Simulation summary

At the r2SCAN level, a Hf$_{2}$Ga$_{3}$/GaAs (001) Schottky junction shows an interface energy E$_{int}$ of 0.80 J/m2.
At the r2SCAN level, a Rh$_{3}$Se$_{8}$/SiGe (001) Schottky junction shows an interface energy E$_{int}$ of 0.64 J/m2.
According to r2SCAN, a CaSi/Si (111) Schottky junction, with Se segregated at the interface has an interface energy E$_{int}$ of -0.16 J/m2.
At the r2SCAN level, a Pt$_{2}$Ga$_{3}$/AlGaN$_{2}$ (10-10) Schottky junction shows an interface energy E$_{int}$ of 1.40 J/m2.
According to r2SCAN, an AuZn/GaAs (001) Schottky junction has an interface energy E$_{int}$ of 0.79 J/m2.
At the r2SCAN level, a PdZn/AlGaN$_{2}$ (000-1) Schottky junction shows an interface energy E$_{int}$ of 1.91 J/m2.
According to r2SCAN, Ca on 4H-SiC(000-1) has an interface energy E$_{int}$ of 1.16 J/m2.
At the r2SCAN level, a TaPt$_{3}$/ZnO (0001) Schottky junction shows an interface energy E$_{int}$ of 1.29 J/m2.
At the r2SCAN level, a PdCu$_{3}$/4H-SiC (0001) Schottky junction shows an interface energy E$_{int}$ of 1.27 J/m2.
At the r2SCAN level, MgEr on GaP(001) shows an interface energy E$_{int}$ of -1.80 J/m2.
At the r2SCAN level, a CuAl/InGaP$_{2}$ (001) Schottky junction shows an interface energy E$_{int}$ of 0.69 J/m2.
According to r2SCAN, an Er/BeTe (110) Schottky junction has an interface energy E$_{int}$ of -2.36 J/m2.